DFT results

At the DFT-HSE06 level, a neutral interstitial lithium atom in Ag3As2O8 [P-1] (26-atom cell) shows a near-Fermi-level density of states (DOS, window half-width ≈ 0.4 eV) of 0.196 states/eV per atom.
At the SCAN level, CuAgHgSiS4 [I-4] shows a theoretical band gap of 0.56 eV.
At the HSEsol level, a BaNi3Ga2(001) slab [P-1] (13.9 Å film) (remark: doubtful: it includes the strain energy of another functional's geometry) shows a γ_surf of 0.84 J/m².
According to DFT-HSE06, a La5P4As(100) slab [Immm] (8.5 Å film) has a CBM depth below vacuum of 3.01 eV.
According to DFT-r2SCAN, a neutral vacant germanium site (next to 1 Ge and 3 Si) in Ge4Si9C [Cm] (28-atom cell, from the pure elements) (remark: doubtful: it includes the strain energy of another functional's geometry) has an energy of formation of 2.79 eV.
According to DFT-r2SCAN, Al substituting for Zn in CdZnGeSe4 [I-4] (1 in 5) has a lattice parameter a of 5.551 Å, a lattice parameter c of 11.82 Å, an average distance from the dopant site to its 4 nearest neighbors of 2.418 Å and a ΔV_atom/V_atom of 1.129 %.
At the DFT-PBEsol level, Hf4Zn2In5 [P2/m] shows a bulk modulus B of 104 GPa.
At the optB88-vdW level, neutral antisite palladium on the magnesium sublattice in Mg2PdBi [P4/mmm] (32-atom cell, from the pure elements) (remark: doubtful: it includes the strain energy of another functional's geometry) shows an energy of formation of 0.24 eV.
According to HISS, a RuCoNi2(11-20) slab [P-6m2] (6.4 Å film) (remark: doubtful: the run may have ended in a false, metastable or unconverged electronic or spin state) has a work function Φ of 4.23 eV.
At the DFT-r2SCAN level, a rhenium atom occupying a tungsten lattice site in tungsten diarsenide [C2/m] (1 in 12) shows a substitutional energy of 0.35 eV.
According to BLYP, a ScRhAu2(100) slab [I-4m2] (4.0 Å film) has a work function Φ of 3.53 eV.
At the DFT-HSE06 level, a hR24-tungsten triboride(10-10) slab (7.5 Å film) shows a theoretical band gap of 0.00 eV.